Simulation summary

H atom adsorbed on Ir(211) at a CO precoverage of 7.3 nm⁻², supercell area of 1.09 nm² by rev-vdW-DF2 (remark: this method missed its lab check on clean surfaces; the layer rearranges into a lower form than its reference) → E$_{f}$ [reference species: H$_{2}$(g)] -0.50 eV, ΔΔE_ads vs. clean surface (positive = weaker binding) 0.26 eV
near-interfacial oxygen vacancy in the GeO$_{2}$/Ge(111) system, in a-GeO$_{2}$ 0.6 Å from interface 1, at a site bound to 2 Ge, Fermi energy at the Ge valence-band edge, against the isolated O$_{2}$ molecule by r2SCAN meta-GGA (remark: one site in one model; not converged with the cell's size; not checked against measurements) → ΔH$_{f}$ (q = +2) 4.85 eV
atomic H on Si-terminated TaSi$_{2}$(10$\bar{1}$2) with 13.8 H per nm² preadsorbed, supercell area of 1.53 nm² by rev-vdW-DF2 (remark: this method missed its lab check on clean surfaces; the surface itself rearranges) → E$_{f}$ [reference species: H$_{2}$(g)] -0.07 eV, ΔΔE_ads vs. clean surface (positive = weaker binding) 0.29 eV
fluorine substituting for oxygen in amorphous gallium zinc oxide with Ga:Zn = 1:1, O position with first-shell Ga at 1.85, 1.86, 1.87 Å in the undefected host, E$_{F}$ at the CB minimum, (1/2)F$_{2}$ and (1/2)O$_{2}$ as energy references by HSE06 hybrid DFT (remark: a learned potential made the glass; not checked against measurements; one site in one model) → charged-state formation energy (q = +1) 0.12 eV
CH3CH2CHC adsorbed on Al-terminated Ni2Al3(10-11) by rev-vdW-DF2 (remark: this method missed its lab check) → E$_{form}$ using CH$_{4}$ gas and H$_{2}$ gas as references 2.73 eV
interstitial hydrogen close to the interface between HfO$_{2}$ and GaAs(110), 1.7 Å into the amorphous HfO2 from interface 2, the lower (110) face of GaAs against HfO2, bonded to 1 O at charge +1, bonded to 1 Ga + 1 Hf at charge -1, Fermi level at the VBM of GaAs, against H2 molecules by r2SCAN meta-GGA (remark: one site in one model; its depth differs with its charge; not checked against measurements) → ΔH$_{f}$ (q = -1) 0.90 eV
cyclo[C(CHCH)CHCHCHCH] adsorbed on Ni/Si-terminated NiSi(010) (axes b < a < c) by r2SCAN+rVV10//rev-vdW-DF2 (remark: the same calculation in rev-vdW-DF2 missed its lab check) → E$_{form}$ using CH$_{4}$ gas and H$_{2}$ gas as references 7.21 eV
interstitial F in amorphous In-Ga-Zn oxide (In:Ga:Zn = 5:1:6), at a site where it rests at charge -1 as a fluoride ion, with F bonded to Ga at 2.02 Å, In at 2.33 Å, Zn at 2.45 Å, Fermi level at the conduction band minimum, against ½F2 by HSE06 hybrid DFT (remark: a learned potential made the glass; not checked against measurements; one site in one model; includes a lasting rearrangement of the glass) → charged-state formation energy (q = -1) -3.11 eV